SiH4 on wurtzite ZnO(0001) fluorinated with 5.6 nm⁻² bridging F, molecularly adsorbed at 0.92 per nm²
functional: r²SCAN+rVV10
remark: the slab has an unscreened polarization field; a bond of the surface opens
deformation energy of the surface: 1.51 eV
deformation energy of the adsorbate: 1.49 eV
interaction energy of the deformed adsorbate and surface: -3.51 eV
nonlocal dispersion term of the adsorption energy: -0.22 eV
zero-point energy change on adsorption: 0.14 eV
highest harmonic wavenumber of the adsorbate: 2253 cm-1